Calculated properties

Formula & Space group & Method & Static dielectric constant & experiment \\
\hline
tetragonal barium cyanamide & - & DFT (r2SCAN) & 12 & - \\
O$_{12}$Pb$_5$Re$_2$ & P$\bar{1}$ & r2SCAN+rVV10 & 16 & - \\
AlBe$_3$LiS$_5$ & P1 & DFT (r2SCAN) & 7 & - \\
LiGeSbTe3 & P3m1 & r2SCAN+rVV10 & 242 & - \\
SbPO$_4$ (antimony phosphate) & P2$_1$/m & hybrid DFT (HSE06) & 13 & - \\
Na3H(OH)2 & C2 & DFT (r2SCAN) & 8 & - \\
Nd$_2$O$_6$U & P$\bar{3}$m1 & DFT (r2SCAN) & 19 & - \\
CdCl2-type cadmium bromide & - & r2SCAN+rVV10 & 7 & static permittivity = 8.6 (C19) \\
RbBr$_3$ (rubidium tribromide) & R$\bar{3}$m & DFT (r2SCAN) & 10 & - \\
thallium indium disulfide-III & - & r2SCAN+rVV10 & 33 & TlInS2 (C2/c): static permittivity = 16 (single crystal, along c, approximate, weakly dependent on temperature and frequency) \\
Cs$_2$PoSSe & C2/m & DFT (r2SCAN) & 78 & - \\
NaCl-type copper(I) bromide & - & r2SCAN+rVV10 & 38 & CuBr (sphalerite, F-43m): static permittivity = 7.9 \\
Ti(SCN)2S & P1 & r2SCAN+rVV10 & 10 & - \\
NaSeTl & F$\bar{4}$3m & DFT (r2SCAN) & 83 & - \\
Cd$_2$Cl$_5$Li & P3m1 & r2SCAN+D4 & 10 & - \\
AgInTe$_4$Zn$_2$ & I$\bar{4}$2m & r2SCAN+rVV10 & 11 & - \\